Computed values

We ran AM05 on TiWCu6 (Pmm2) and found that its volume per atom is 12.3 A^3/atom.

When BaAl2SnO6 (P4/mmm) is calculated with LDA, the near-Fermi-level density of states (DOS, window half-width ≈ 0.2 eV) is 0.277 states/eV per atom.

When BiGaO3 (C2/m) (+1.6% strain applied along the [001] axis) is calculated with PBE+D4, the calculated electronic band gap is 1.74 eV.

When PbTi2SnO6 (P4/mmm) is calculated with GGA-PBEsol, the a-axis length is 3.907 Å, the c-axis length is 7.813 Å, the crystal density is 7.207 g/cc, the average nearest-neighbor distance is 2.112 Å, the min. Sn–1NN distance is 2.749 Å and the longest Sn–X distance (X = first-shell neighbor) is 2.763 Å.

We ran PET-OMAD-S (machine-learned potential) on ordered Si0.5Ge0.3Sn0.2 (R3m) and found that its volume per atom is 23.2 A^3/atom.

We ran GGA-PBE on Ta2Nb2CuAgAl10 (I4/mmm) (under biaxial strain of +2% in the (001) plane) and found that its volume per atom is 16.7 A^3/atom.

When Ru2NiAg (R-3m) is calculated with PET-OMat-S (machine-learned potential), the minimum optical phonon frequency ω_min at the Γ point (imaginary modes negative) is 71.90 cm⁻¹.

We ran GGA-PBEsol on ZrTaCN (P4/mmm) and found that its Debye temperature from elastic wave velocities is 618.2 K.

When ScGeBi3Se7 (P3m1) is calculated with rev-vdW-DF2, the electron effective mass is 0.18 m_e.

When ordered PbZr0.5Hf0.5O3 (R3m) is calculated with MACE-MPA-0 (machine-learned potential), the minimum optical phonon frequency ω_min at the Γ point (imaginary modes negative) is -57.45 cm⁻¹.

We ran r²SCAN on lithium iodide (Fm-3m) and found that its melting temperature Tm is 573.0 K. Experimentally, it has a melting point of 469 °C (cubic).

We ran r2SCAN+rVV10 on Cd2Bi2Se5 (P-3m1) and found that its electron effective mass is 0.13 m_e.